Calculated properties

With HISS, we obtain for Ir4Pt6Ni2CuAu3 (P1) an electronic density of states near the Fermi level (within about 0.4 eV) of 0.621 states/eV per atom.

With OFR2, we obtain for Ni2Co3RuSi4 (C2/m) an electronic density of states near the Fermi level (within about 0.4 eV) of 0.594 states/eV per atom.